First-principles data

Within r²SCAN, CaAg2SnSe4 (space group I-4) is found to have an atomic volume of 29.6 Å3/atom.
Nb5Cr (space group Cmmm) (-1.2% equibiaxial strain in (010)) was studied in r²SCAN, where its density of states N(E) averaged over approximately EF ± 0.2 eV equals 1.256 states/eV per atom, its energy difference ΔE with respect to the unstrained lattice equals 2.272 meV per atom and its average in-plane normal stress (+ tensile, − compressive) equals -1.487 GPa.
Rb2InBi (space group Cmcm) (on the lattice of Rb2AuBi) was studied in r²SCAN, where its lowest zone-center optical phonon frequency (negative if imaginary) equals -78.67 cm-1.
Within PBEsol+SOC, CuSnP2 (space group I-42d) is found to have a density of states N(E) averaged over approximately EF ± 0.2 eV of 0.500 states/eV per atom.
Within PBEsol+SOC, MnSnTaS6 (space group P3m1) is found to have a density of states N(E) averaged over approximately EF ± 0.2 eV of 0.327 states/eV per atom, a maximum spin magnetic moment on a single atom of 2.984 Bohr magnetons and a largest single-atom μ_orb (magnitude) of 0.002 Bohr magnetons.
TaWS4 (space group P1) was studied in HSE06+D3(BJ), where its computed electronic band gap equals 0.00 eV.
YSbV2O8 (space group I-4m2) was studied in rev-vdW-DF2+U, where its me* equals 1.69 m0.
HfVSi2O7 (space group C2) was studied in SCAN, where its maximum spin magnetic moment on a single atom equals 2.642 Bohr magnetons.
Within r2SCAN-L, Pd2Ga3 (space group P-3m1) (on the lattice of Pd2Al3) is found to have a computed electronic band gap of 0.00 eV.
Ba2AgAuSb2 (space group Pc) (uniaxial strain ε = +1% along [100]) was studied in r²SCAN, where its maximum distance from Sb to its first-shell neighbors equals 2.783 angstrom and its mean lateral strain ε_lat equals -0.273 %.
Within HSE, Ga2SbTeSe3 (space group Cm) (remark: doubtful: the cell and its end members may not have kept one structure) is found to have a ΔE_mix vs. I4/m Ga2SbSe4 and I4/m Ga2SbTe4 of -2.214 meV per atom.
Within rVV10, C2INO (space group P-1) (at a pressure of 8 GPa) (remark: without LO-TO splitting) is found to have a highest phonon wavenumber at q = 0 (without LO–TO splitting) of 2178 cm-1.